DFT results

Na1 S2 Yb1 (space group R3̄m) / DFT (PBE) (remark: without LO-TO splitting) / maximum zone-center phonon frequency (no LO-TO splitting) 278 cm^-1
As1 Ga1 In1 N1 (space group R3m) / SCAN (remark: doubtful: it includes the strain energy of another functional's geometry) / enthalpy of formation -0.1 eV per atom
Ga1 Se1, two-dimensional structure / MACE-MPA-0 (machine-learned potential) / lowest zone-centre optic mode frequency (negative when imaginary) 56.84 cm^-1
Co1 Pt1 Ru2 Si8 (space group R3m) / PET-OMat-S (machine-learned potential) (remark: without LO-TO splitting) / maximum zone-center phonon frequency (no LO-TO splitting) 361 cm^-1